First-principles data

| compound | system | theory | remark | result |
|---|---|---|---|---|
| heavily bromine-doped β-Ga2O3 (C2/m) with dopants occupying 5.56% of the oxygen sites (3.2×10²¹ atoms/cm³) | periodic array of neutral dopants, site beside 3 Ga (1 of them tetrahedral), at the undoped r2SCAN lattice, no spin-orbit coupling | r2SCAN | not checked against measurements; forms that distort the whole host were lower | number of free electrons per dopant 1 |
| silicon–osmium neutral-atom pair in isolation | lowest electronic state found, relative to the separated-atom limit | scalar-relativistic CCSD(T) | not checked against measurements | interaction energy (0.25 Å apart) 9921.8 eV; interaction energy (0.3 Å apart) 6331.8 eV; interaction energy (0.6 Å apart) 832.3 eV; interaction energy (0.7 Å apart) 491.8 eV; interaction energy (0.8 Å apart) 302.7 eV |